amorphous HfO₂ with one added Ga atom, Fermi level at mid-gap
functional: HSE06 on r2SCAN geometries
remark: not checked against measurements; a learned potential made the glass
minimum-energy charge state q: 3 e